First-principles data

PBEsol barriers and modes in the five-frequency model gives Tl in Cu at 425 °C and +1.4 GPa (remark: positive pressure is hydrostatic tension) a log₁₀ solute diffusivity (cm²/s) of -14.35. PBEsol barriers and modes in the five-frequency model predicts that lead in silver at +0.6 GPa and 360 °C (remark: positive pressure is hydrostatic tension) has a log₁₀ solute diffusivity (cm²/s) of -13.76. PBEsol barriers and modes in the five-frequency model predicts that lead in copper at +1.5 GPa and 300 °C (remark: positive pressure is hydrostatic tension) has a log₁₀ solute diffusivity (cm²/s) of -15.92.